First-principles data

monoclinic HfO$_{2}$ (P2$_{1}$/c, monoclinic), niobium–barium complex (Nb$_{Hf}$–Ba$_{Hf}$), charge 0, spin 1/2, about C1 symmetry, nucleus: O with 1 O at 2.04 Å and 4 Hf at 2.13 to 2.77 Å, with the most spin / HSE (remark: this charge is never the stable one) / PAW-sphere p spin population of the atom 0.460 electrons
alpha-quartz SiO$_{2}$, sulfur–hafnium complex (S$_{O}$–Hf$_{Si}$), charge +1, spin 1/2, about C1 symmetry, nucleus: O with 1 Si at 1.61 Å and 1 Hf at 1.93 Å, 2.81 Å from the atom with the most spin / HSE / PAW-sphere p spin population of the atom 0.026 electrons
ordered Hf$_{0.5}$Zr$_{0.5}$O$_{2}$ (Pc, monoclinic), magnesium–fluorine complex (Mg$_{Hf}$–F$_{O}$), polar orthorhombic phase, Hf and Zr in alternate (001) planes, charge 0, spin 1/2, on the O site with 1 Hf and 2 Zr at a mean 2.11 Å, about C1 symmetry, nucleus: O with 2 Hf at 2.02 to 2.21 Å and 1 Zr at 2.17 Å, 2.6 Å from the atom with the most spin / HSE (remark: this charge is never the stable one) / PAW-sphere p spin population of the atom 0.062 electrons
wurtzite GaN (P63mc), Fe on Ga's site next to interstitial Be, charge +2, spin 5/2, about Cs symmetry, nucleus: Be with 3 N at 1.66 to 1.67 Å and 6 Ga at 2.26 to 2.61 Å, part of the defect, 3.75 Å from the atom with the most spin / HSE / PAW-sphere p spin population of the atom 0.007 electrons